Calculated properties

Within r2SCANh, Hf5TiN8 (space group I-4) (spin-restricted) is found to have a V/N of 10.5 A^3/atom.

SrTi2O4 (space group Cmcm) was studied in hybrid DFT (HSE06), where its largest atom-resolved magnetic moment equals 0.64 Bohr magnetons, its saturation magnetization equals 0.00 T and its energy advantage of parallel spin alignment over the best alternative arrangement equals -106 meV per magnetic atom.

Nb2PtC (space group P63/mmc) was studied in DFT (r2SCAN), where its shear modulus of elasticity equals 71 GPa and its Young's modulus of elasticity equals 194 GPa.

Ac4SbSi2O8Br (space group P21/m) was studied in hybrid DFT (HSE06), where its theoretical direct band gap equals 2.99 eV and its theoretical electronic band gap Eg with SOC included equals 2.86 eV.

SbAsSeS2 (space group P21) was studied in r2SCAN+D4, where its shear modulus of elasticity equals 13 GPa and its Young's modulus of elasticity equals 32 GPa.

Within DFT (r2SCAN), LaAgSe (space group Pnma) is found to have a net magnetization of 0.00 μB/atom.

Within DFT (r2SCAN), B11 TiAg (space group P4/nmm) (remark: the magnetic order is undecided) is found to have a largest atom-resolved magnetic moment of 0.31 Bohr magnetons, a saturation magnetization of 0.00 T, a Fermi-level spin polarization magnitude of 0.00 % and an energy advantage of parallel spin alignment over the best alternative arrangement of -1 meV per magnetic atom.

SrRuO4 (space group I41/amd) was studied in hybrid DFT (HSE06), where its theoretical direct band gap equals 2.64 eV.

Within DFT (r2SCAN), the ScRe3N6(10-12) surface (space group P6322) is found to have a surface energy σ of 2.16 J m⁻².

K9Al3H4F14 (space group P21/c) was studied in DFT (r2SCAN), where its formation enthalpy equals -2.73 eV atom⁻¹.

As measured, Ca2Si (Pnma) has a density of 2.17 g/cm³ (PbCl2 type). orthorhombic dicalcium silicide was studied in DFT (r2SCAN), where its D_calc equals 2.18 g cm⁻³, its signed distance to the hull of all other phases (positive above) equals -43 meV/atom and its cohesion energy equals 3.49 eV atom⁻¹.

HfTa2Co2CuInSn2 (space group P3m1) was studied in r2SCAN, Reuss's bound at 300 K, where its bulk modulus in the Reuss approximation at room temperature from the r2SCAN meta-GGA equals 150.0 GPa.

Ca15Ru(O2)16 (space group I4/mmm) was studied in DFT (r2SCAN) (remark: the magnetic order is undecided), where its largest atom-resolved magnetic moment equals 2.93 Bohr magnetons, its saturation magnetization equals 0.08 T and its energy advantage of parallel spin alignment over the best alternative arrangement equals -1 meV per magnetic atom.

Within DFT (r2SCAN), Dy3GaO6 (space group Cmc21) (remark: 4f moments left out) is found to have a net magnetization of 0.00 μB/atom.

Within DFT (r2SCAN), ScZrCu2As3 (space group R3m) is found to have a formation enthalpy of -0.86 eV atom⁻¹.

Within r2SCAN+rVV10, Na4BC11(BH4)2 (space group C2) is found to have a formation enthalpy of -0.21 eV atom⁻¹.

Within r2SCAN+rVV10, Pb4Pt3Sn5O24 (space group P2) is found to have a V/N of 12.3 A^3/atom.

SrCa2SnTe4 (space group Cm) was studied in DFT (r2SCAN), where its net magnetization equals 0.00 μB/atom.

Within DFT (r2SCAN), Sn2IrO6 (space group Cmmm) (remark: the magnetic order is undecided) is found to have a net magnetization of 0.03 μB/atom.

Within DFT (PBEsol), LiZr2TaC2O2 (space group R-3m) is found to have a D_calc of 7.87 g cm⁻³, a signed distance to the hull of all other phases (positive above) of 7 meV/atom and a Fermi-level density of states of 0.15 per eV per atom.

Within DFT (r2SCAN), LaAuAl3 (space group I4mm) is found to have a V/N of 20.8 A^3/atom.

Within DFT (r2SCAN), Cu4O3 (space group I41/amd) is found to have a compression modulus of 140 GPa.

A lithium dopant on a zinc site in K2Zn6O7 (space group P42/mnm) was studied in the study of a defect (r2SCAN+rVV10, against HSE06's band edges, with one trapped carrier's self-interaction removed), where its formation energy of the dopant with the Fermi level at midgap equals 0.30 eV.

Ba3C12O2 (space group P-3m1) was studied in DFT (r2SCAN), where its V/N equals 14.1 A^3/atom.

AuC12F23 (space group P1) (no spin) was studied in rev-vdW-DF2, where its D_calc equals 2.56 g cm⁻³.

Within DFT (r2SCAN), the TiP-type zirconium monoarsenide(10-11) surface (space group P63/mmc) is found to have a surface energy σ of 1.34 J m⁻².

ScTiCN (space group R3m) was studied in DFT (r2SCAN), where its D_calc equals 4.57 g cm⁻³, its signed distance to the hull of all other phases (positive above) equals 140 meV/atom, its cohesion energy equals 6.72 eV atom⁻¹ and its Fermi-level density of states equals 0.09 per eV per atom.

the VO[BO2F(OH)](-221) surface (space group P-1) was studied in r2SCAN+U+rVV10 (remark: perhaps lowered by a distortion), where its surface energy σ equals 0.32 J m⁻².

Ru2ZnSi (space group Fm-3m) was studied in DFT (r2SCAN), where its formation enthalpy equals -0.37 eV atom⁻¹.

InAl7Sb8 (space group C2) was studied in HSE06 with spin-orbit coupling, where its theoretical band-gap energy equals 1.48 eV.

Within hybrid DFT (HSE06), Be3Ga2Hf3O12 (space group Ia-3d) is found to have a theoretical band-gap energy of 5.13 eV.

W3Ge (space group I4/mmm) was studied in r2SCAN+rVV10, where its formation enthalpy equals 0.12 eV atom⁻¹.